Calculated properties

crystal, symmetry, case, theory, remark, result
HfZrTaS6, Cm, "sheet, 2 layers", TASK, -, D(E) averaged from about 0.2 eV below to about 0.2 eV above E_F 0.290 states/eV per atom
cubic ErNaCs2Cl6, "Fm-3m, No. 225", "substitutional Sc impurity at the Er site (Sc_{Er}), on 1 of 4 sublattice sites", DFT (PBEsol), "doubtful: the cells may be in different spin or electronic states, so their differences needn't come from the stated change", energy of substitution -0.64 eV
L12 Ir3Nb, -, "substitutional Sb impurity at the Ir site (Sb_{Ir}), on 1 of 24 sublattice sites", OFR2, -, D(E) averaged from about 0.4 eV below to about 0.4 eV above E_F 0.416 states/eV per atom
monoclinic Al5Cu2Ag, "Cm, No. 8", "substitutional Ga impurity at the Al site (Ga_{Al}) (next to 3 Ag, 5 Al and 5 Cu), on 1 of 15 sublattice sites", DFT (PBEsol), -, energy of substitution 0.18 eV
orthorhombic Mg4Ba4AsP3O2, "Amm2, No. 38", -, r2SCAN meta-GGA, -, formation enthalpy -1.62 eV per atom
tetragonal YMg4Sr3, "P4/mmm, No. 123", "neutral Y-site vacancy (V_{Y}), periodic cell with 32 atoms", DFT-LDA, -, D(E) averaged from about 0.4 eV below to about 0.4 eV above E_F 0.913 states/eV per atom
Ca4Cu3Al, Pmm2, "Ag substituting for Cu (site 1 of 3), 1 in 12", r²SCAN+SOC, doubtful: it includes the strain energy of another functional's geometry, energy of substitution -0.37 eV
(111)-oriented cubic Co6BSn2 surface, "Fm-3m, No. 225", 8.6 Å thin film, PBEsol+DMFT, -, largest paramagnetic-state d-shell local moment at long times 0.740 Bohr magnetons; maximum short-time (τ = 0) d-shell moment 1.546 Bohr magnetons; quasiparticle mass renormalisation 2.081
(11-20)-oriented rhombohedral MoTiC surface, "R3m, No. 160", 9.1 Å thin film, HISS, "doubtful: the cells may differ in a second way, such as a distortion that only some of them made, so their differences needn't come from the stated change", D(E) averaged from about 0.2 eV below to about 0.2 eV above E_F 0.414 states/eV per atom
Ba2ZrTaO6, Fm-3m, -, MACE-MPA-0 (machine-learned potential), -, longitudinal wave velocity of the polycrystalline aggregate 5.850 km/s; aggregate shear-wave velocity V_S 3.222 km/s; Θ_D (elastic) 435.8 K
NbWMo2, Fm-3m, -, HSE06 hybrid DFT, -, D(E) averaged from about 0.4 eV below to about 0.4 eV above E_F 0.387 states/eV per atom
Pt3Al, Pm-3m, -, optB88-vdW, -, D(E) averaged from about 0.4 eV below to about 0.4 eV above E_F 0.624 states/eV per atom
Chevrel phase Mo6CaS8, -, "substitutional I impurity at the S site (I_{S}) (next to 1 Ca and 3 Mo), doped with 12.5% iodine", r²SCAN+rVV10, -, D(E) averaged from about 0.4 eV below to about 0.4 eV above E_F 0.402 states/eV per atom
(001)-oriented cubic SnCr4S8 surface, "F-43m, No. 216", 5.0 Å thin film, DFT (PBEsol), -, E_surf 0.38 J/m²
tetragonal AlGa3Sb4, "P-4m2, No. 115", "substitutional In impurity at the Ga site (In_{Ga}) (site 1 of 2), on 1 of 12 sublattice sites", HSE06 hybrid DFT, -, calculated largest gap near E_F 0.951 eV; calculated HOMO-LUMO gap 0.951 eV
orthorhombic PtIr5Mo2, "Amm2, No. 38", "neutral Ir-site vacancy (V_{Ir}) (site 2 of 3), periodic cell with 32 atoms", DFT (PBEsol), -, D(E) averaged from about 0.4 eV below to about 0.4 eV above E_F 0.731 states/eV per atom
monoclinic Al7Mg2Ca3, "C2/m, No. 12", -, MS-B86bl, doubtful: it includes the strain energy of another functional's geometry, formation enthalpy -0.19 eV per atom
cubic CuTi3, "Pm-3n, No. 223", "neutral Cu-site vacancy (V_{Cu}), periodic cell with 32 atoms", r2SCAN meta-GGA, -, D(E) averaged from about 0.4 eV below to about 0.4 eV above E_F 1.173 states/eV per atom
(100)-oriented tetragonal PtRh2Ru surface, "I4/mmm, No. 139", 9.5 Å thin film, DFT-LDA, -, vacuum work function 5.36 eV
hexagonal Nb4HfC3, "P6_3/mmc, No. 194", "substitutional Zr impurity at the Hf site (Zr_{Hf}), doped with 16.7% zirconium", mBEEF, -, D(E) averaged from about 0.4 eV below to about 0.4 eV above E_F 0.540 states/eV per atom
tetragonal NiRu2Y3, "P4/mmm, No. 123", -, DFT (PBEsol), -, volume per atom 18.8 Å3/atom
tetragonal Zn3Pd2Ti, "P4mm, No. 99", -, mBEEF, -, D(E) averaged from about 0.4 eV below to about 0.4 eV above E_F 0.470 states/eV per atom; spin polarization near E_F 7.12 %; maximum site-projected spin moment 0.495 Bohr magnetons
tetragonal HgMg4SeTe4, "I-4, No. 82", -, r2SCAN meta-GGA, -, crystal density 4.551 g/cc; mean NN distance 2.697 Å; unit-cell edge length a 10.07 Å; cell length c 6.380 Å; avg. distance from Mg to its 4 NNs 2.742 Å
Ga6Al2NP7, Pm, "neutral H interstitial, 32-atom cell, from the pure elements", r²SCAN+D4, doubtful: it includes the strain energy of another functional's geometry, ΔE_f 0.09 eV